a-InGaZnO4 (cooling rate 3 K/ps), H atom (neighbours Zn at 1.66 Å (which has 3 O), Zn at 1.76 Å (4 O); nearest O at 2.66 and 2.73 Å) at an O vacancy holding one H (charge -1; as H on metal; the missing O was bonded to 1 In, 1 Ga and 1 Zn; nearest metals In at 1.7 Å, Ga at 1.8 Å, Zn at 2.1 Å, Zn at 2.8 Å and Ga at 3.1 Å) / r²SCAN (remark: such values missed their lab check, which had only other elements; a learned potential made the glass; metals trap two of the electrons, and in HSE06 such forms are almost never as stable as charge +1) / quadrupole coupling C_Q of ²H: -0.040 MHz / field-gradient asymmetry η: 0.79
amorphous mixed oxide of indium, gallium and zinc in the atomic proportions 1:3:2, H atom (of a hydroxyl; nearest O at 0.971 and 2.21 Å; its O has Ga at 2.05 Å (which has 5 O), Zn at 2.09 Å (4 O), Zn at 2.30 Å (5 O)) at interstitial H (charge -1; as a hydroxyl; nearest metals Zn at 2.4 Å, Zn at 2.5 Å, Ga at 2.5 Å, Zn at 2.8 Å and In at 3.1 Å) / r²SCAN (remark: such values missed their lab check, which had only other elements; a learned potential made the glass; metals trap two of the electrons, and in HSE06 such forms are almost never as stable as charge +1; includes a lasting rearrangement of the glass) / quadrupole coupling C_Q of ²H: 0.282 MHz / field-gradient asymmetry η: 0.04
amorphous mixed oxide of indium, gallium and zinc in the atomic proportions 4:2:3, H atom (neighbours Zn at 1.61 Å (which has 3 O), Zn at 2.01 Å (4 O); nearest O at 2.33 and 2.59 Å) at interstitial H (charge -1; as H on metal; nearest metals Zn at 1.6 Å, Zn at 2.0 Å, Ga at 2.5 Å, In at 3.2 Å and In at 3.2 Å) / r²SCAN (remark: such values missed their lab check, which had only other elements; a learned potential made the glass; usually not the lowest form at this charge) / quadrupole coupling C_Q of ²H: 0.049 MHz / field-gradient asymmetry η: 0.24
amorphous mixed oxide of indium, gallium and zinc in the atomic proportions 2:1:1, H atom (neighbours In at 1.80 Å (which has 4 O); nearest O at 2.52 and 2.69 Å) at an O vacancy holding one H (charge +1; as H on metal; the missing O was bonded to 3 In and 1 Zn; nearest metals In at 1.9 Å, In at 2.5 Å, Zn at 2.6 Å, In at 2.7 Å and In at 3.3 Å) / r²SCAN (remark: such values missed their lab check, which had only other elements; a learned potential made the glass; includes a lasting rearrangement of the glass) / quadrupole coupling C_Q of ²H: 0.043 MHz / field-gradient asymmetry η: 0.41
amorphous mixed oxide of indium, gallium and zinc in the atomic proportions 1:1:2, H atom (neighbours Zn at 1.68 Å (which has 3 O), In at 1.97 Å (4 O); nearest O at 2.50 and 2.56 Å) at interstitial H (charge -1; as H on metal; nearest metals Zn at 1.7 Å, In at 2.0 Å, Zn at 2.5 Å, Ga at 3.1 Å and Zn at 3.1 Å) / r²SCAN (remark: such values missed their lab check, which had only other elements; a learned potential made the glass; usually not the lowest form at this charge; the sign means little, as η is near 1) / quadrupole coupling C_Q of ²H: 0.038 MHz / field-gradient asymmetry η: 0.94